{"formula": "amorphous HfO2 with 6.7 OH per nm²", "case": "reaction MoOCl4 → MoOCl4* (in which the surface's O-H bond parts), 1.19 nm² cell", "xc": "HSE06-D3(BJ)//r2SCAN+rVV10", "remark": "not checked against measurements; one patch of a glass that a learned potential made; other bonds change too", "adsorbed-product state energy with respect to the isolated reactants [eV]": -2.32}